DFT results

| compound | symmetry | system | theory | remark | total magnetic moment per atom [μB per atom] |
|---|---|---|---|---|---|
| V2CdMnO7 | C2 | - | AM05 | not the ground state | 0.45 |
| K4MgNi3F12 | Im-3m | - | r²SCAN | not the ground state | 0.30 |
| CdI2-type VTe2 | - | 2D sheet, N = 2 layers | DFT-LDA | - | 0.00 |
| CdCoIrSi(110) surface | P4mm | 6.0 Å thick film | GGA-PBEsol | - | 0.16 |
| Zr2SnMoTe8 | P2/m | - | vdW-DF | not the ground state | 0.07 |
| Rh | - | (311) film, about 11 Å thick, with Co for the outermost Rh | GGA-PBEsol | - | 0.48 |
| VNbAs2Br2 | Cm | - | GGA-PBE | - | 0.20 |
| CoFeP2S6 | C2 | - | rev-vdW-DF2 | - | 0.50 |
| VTi2HfO8 | P-1 | - | HSE | - | 0.08 |
| Pd3Co4(100) surface | C2/m | 10.4 Å thick film | GGA-PBEsol | - | 1.16 |
| ReCu2Br6 | R-3 | 2D sheet, 1L nanosheet | rev-vdW-DF2 | - | 0.33 |
| PtNi3FeY | P-6m2 | - | r²SCAN | - | 0.73 |
| CsKMnH6 | F-43m | (110) surface, 9.0 Å film | GGA-PBE | - | 0.33 |
| TiBr3 | R-3 | 2D sheet, 1L nanosheet | PBE+D3(BJ) | - | 0.25 |
| FeNi | - | film, in (110) orientation,, t_film ≈ 9 Å, surface ∥ parent {100}_cubic | optB86b-vdW | - | 1.72 |
| Ru3Cu(111) surface | Pm-3m | 6.5 Å thick film | GGA-PBEsol | - | 0.23 |